## Fe₂PdTi₃ (space group P4/mmm)
SG4 results
remark: without LO-TO splitting
highest Γ-point phonon frequency: 336 cm^-1

## CdHgSSe (space group P3m1)
AM05 results
min. optical phonon freq. at Γ (imag. as negative): 30.20 cm^-1

## ZrAlFe3Co (space group R3m)
PET-OMat-S (machine-learned potential) results
remark: not the ground state
shear modulus (VRH average): 72.94 GPa
VRH-averaged elastic modulus E: 178.7 GPa
C11: 198.3 GPa
C12: 38.99 GPa
C13: 66.90 GPa
C33: 242.9 GPa

## TeZn (space group P6₄22), -3.6% biaxial strain in the (11-20) plane, other dimensions held
M05 results
computed Eg^dir: 2.190 eV
measured: unstrained TeZn (F-43m): band gap 2.26 eV (bulk)

## Ge6SSe4Te (space group P3m1)
DFT (PBEsol) results
average volume per atom: 22.2 Å³ per atom

## tetragonal Ca₃Mn₂O₇
PBEsol+DMFT results
remark: not the ground state
largest long-lived d-shell local moment in the paramagnetic state: 2.882 μB
maximum equal-time d-shell moment: 3.093 μB

## MoReSe₆Ti (space group Cm)
SCAN results
DOS near EF (about ±0.2 eV): 0.227 states/eV per atom

## TiSiO4 (space group Cmmm)
HSE06 hybrid DFT results
computed band gap: 2.76 eV